First-principles data

Formula; Case; Method; Remark; Binding energy relative to 2 separated F interstitials 4.7 Å deep in amorphous HfO2 (positive for binding), with the Fermi level at the a-HfO2 VBM [eV]
defect complex V_O + 2 F near the heterointerface of an amorphous HfO2 film on amorphous SiO2; 1.2 Å into the amorphous HfO2 from interface 1; r²SCAN; "one site in one model; a nearby site is lower; a lower state of another sort isn't counted; a lower structure may be missing; includes a wider rearrangement of the stack; not checked against measurements"; 2.62